rev-vdW-DF2 gives breakdown of Co(CH2CHCH2)(CO)3 already adsorbed on Co/Si-terminated CoSi2(110) into Co(CO)3* and CH2CHCH2* (remark: this method puts whole depositions too far uphill; an adsorbed state has a lower form, perhaps behind a barrier) a reaction energy (each species adsorbed separately) of -2.60 eV. r2SCAN+rVV10//rev-vdW-DF2 gives the surface reaction SiH3CH3(ads) → SiH2CH3(ads) + H(ads) on Ni/Si-terminated NiSi(111) with 2.6 Si adatoms per nm² (in-plane cell area 1.16 nm²) (remark: not checked against measurements) a reaction energy (each species adsorbed separately) of -0.92 eV. rev-vdW-DF2 gives the reaction cyclo[CCH2CH2CHCCHCH2CH]* + O* → cyclo[CCHCH2CHCCHCH2CH]* + OH* on Pt(111) (remark: not checked against measurements) a reaction energy (each species adsorbed separately) of -0.04 eV. r2SCAN+rVV10//rev-vdW-DF2 predicts that the reaction cyclo[C(CC)CHCHCHCH]* → CHCHCHCHCCC* on Mo(110) precovered with 10.7 O per nm² (in-plane cell area 1.12 nm²) (remark: not checked against measurements; the layer rearranges into a higher form than its reference, and a lower one may exist; the layer has a lower arrangement that the search missed) has a reaction energy (each species adsorbed separately) of 0.48 eV. optB88-vdW//rev-vdW-DF2 gives the reaction cyclo[C(CH)CCCHCH]* → CHCCHCHCC* on Al-terminated D023-ZrAl3(110) (remark: not checked against measurements) a reaction energy (each species adsorbed separately) of 0.69 eV. RPBE//rev-vdW-DF2 gives the AlH3Cl* + Cu* → AlH2Cl* + CuH* step on Al/Cu-terminated η2-phase CuAl(001) in the b < c < a axis setting (remark: this method puts whole depositions too far uphill) a reaction energy (each species adsorbed separately) of -0.31 eV. r2SCAN+rVV10//rev-vdW-DF2 predicts that the reaction CH3CHC* → CH2CHC* + H* on Si-terminated Mo5Si3(110) (remark: not checked against measurements) has a reaction energy (each species adsorbed separately) of -0.06 eV. RPBE//rev-vdW-DF2 predicts that the transfer of one CH3CH(CH2)CH3 ligand from adsorbed Al(CH3CH(CH2)CH3)2(Me-amd) to the Al/Ru-terminated RuAl(110) surface to leave adsorbed Al(CH3CH(CH2)CH3)(Me-amd) (Me-amd: N,N'-dimethylacetamidinate) (remark: this method puts whole depositions too far uphill) has a reaction energy (each species adsorbed separately) of -0.81 eV.